Simulation summary

orthorhombic BaNi2Si(100) (Pmmn, orthorhombic), 4.0 Å film | HSE06 (remark: doubtful: it includes the strain energy of another functional's geometry) | surface energy γ 1.06 J/m2
orthorhombic Fe3N2(001) (Pnma, orthorhombic), 22.0 Å film | PBEsol | magnetization M 1.03 Bohr magnetons per atom
trigonal MgZrPd (P31m, trigonal) | mBEEF | electronic density of states near the Fermi level (within about 0.4 eV) 0.809 states/eV per atom
Ir4Al, (100) slab, about 9 Å thick ({310} on the underlying cubic axes), with Cu for the outermost Ir | PBEsol | average distance from each atom to its closest neighbor 2.603 Å | geometric thickness (center to center of the outermost atoms) 8.038 Å | substituent–host nearest-neighbor distance in the film 2.535 Å
hexagonal SrCaGe (P-62m, hexagonal) | PBEsol | E_f -0.60 eV per atom
YZr5Zn6 (Immm), neutral Zr vacancy (site 1 of 3), 24-atom cell, from the pure elements | SevenNet-0 (machine-learned potential) | E_form 1.28 eV
hexagonal CsY2TlSe4(11-20) (P-6m2, hexagonal), 10.3 Å film | SevenNet-l3i5 (machine-learned potential) | surface energy γ 0.46 J/m2
orthorhombic BaSr2RhO5(100) (Immm, orthorhombic), 7.6 Å film | r2SCAN | valence band maximum below the vacuum level 2.93 eV